Simulation summary

Calculations on Au substituting for Mo (site 1 of 2) in beta-MgMoO4 (C2/m) (1 in 4) with PBEsol yield a cell spin magnetic moment of 3 μB and a largest atomic spin magnetic moment of 0.667 μB.

Calculations on Fe substituting for Co in CoNi3B2 (Fmm2) (25% Fe) with r2SCAN (remark: doubtful: two programs disagree under PBEsol) yield a cell spin magnetic moment of 7.459 μB.

Calculations on a neutral zinc vacancy (VZn) (site 1 of 5) in Cd₂Zn₅S₅Se₂ (No. 160) (42-atom cell) with PBEsol (remark: doubtful: the moment doesn't fit the electron count, so bands are partly filled on this k-mesh) yield a cell spin magnetic moment of 0.916 μB and a largest atomic spin magnetic moment of 0.099 μB.

With N12-SX, we obtain for a neutral Li vacancy in Li2VF6 (P42/mnm) (36-atom cell) a cell spin magnetic moment of 3 μB and a largest atomic spin magnetic moment of 0.929 μB.